First-principles data

A C atom (bonded to 3 H and Hf) of intact adsorbed Hf(MeCp)2Me(OMe) on SiO2 (amorphous, dried, strained and exposed Si, free OH: 1.4/nm²) (coverage = 0.69/nm2) was studied in r²SCAN ΔSCF on r²SCAN+rVV10 geometries (remark: not checked against measurements; one small patch, and a learned potential made the glass; the surface is metastable, as it has a lower form), where its core-level C 1s binding-energy shift (relative to C bonded to 3 H and Hf in gaseous Hf(MeCp)2Me(OMe)) equals -0.02 eV, its initial-state part of the C 1s shift (relative to C bonded to 3 H and Hf in gaseous Hf(MeCp)2Me(OMe)) equals 0.66 eV and its final-state (screening) part of the C 1s shift (relative to C bonded to 3 H and Hf in gaseous Hf(MeCp)2Me(OMe)) equals -0.68 eV.